Simulation summary

tungsten disulphide, PKA on the W sublattice, 2H stacking, CN = 6 (S), 150-atom cell, 0 K, cell parameters from r2SCAN+rVV10, launched in the [0.69 0.31 -1 -0.51] direction, 31° off the nearest bond, miss distance 1.2 Å from the S atom 2.1 Å in front, one MD trajectory, 17.2 eV PKA by r²SCAN molecular dynamics => number of vacant S sites left 0.00, number of vacant W sites left 1, number of atoms left out of place (interstitial, shifted or on another element's site) 1, number of atoms that took a like atom's site 0.00, final distance of the struck atom from its site 3.0 Å